DFT results

[HSE06 on r2SCAN+rVV10 geometries] (Ge, Ti) co-doped monoclinic Hf0.5Zr0.5O2 (P21/c) with 6.25% Ge and 6.25% Ti on the cation sites, stress-free, one quasi-random Hf14Zr14Ge2Ti2O64 cell (remark: not checked against measurements): energy above the polar orthorhombic phase (Pca2_1) = -55.5 meV per formula unit